Calculated properties

Task: estimate the r2SCAN meta-GGA result for the Sc4IrCu2Al(10-10) surface (No. 166) (thickness t = 6.6 Å).
Answer: average nearest-neighbour interatomic distance 2.651 angstrom, film thickness t from the outermost nuclear positions 5.390 angstrom and minimum interatomic distance 2.488 angstrom

Q: What does r2SCAN meta-GGA give for ReAuGa2 (No. 51)?
A: The N(E) within ~0.4 eV of E_F is 0.408 states/eV per atom.

Q: What does rVV10 give for a 2D sheet of VSnSSe3 (No. 6) (1 ML)?
A: The work function Φ is 5.63 eV.

Task: estimate the HSE06 hybrid DFT result for a (10-10) film of LaNi2Ga (about 11 Å thick (on the ordered crystal's own axes), with Y for the outermost La).
Answer: work function Φ 3.70 eV